First-principles data

Within r²SCAN-L, ordered ZrW0.5Mo0.5 (P4mm, no. 99) is found to have a density of states within about 0.2 eV of the Fermi level of 1.022 states/eV per atom.
Cl6MgV (R-3, no. 148) was studied in r2SCAN meta-GGA, where its volume equals 21.9 Å³ per atom.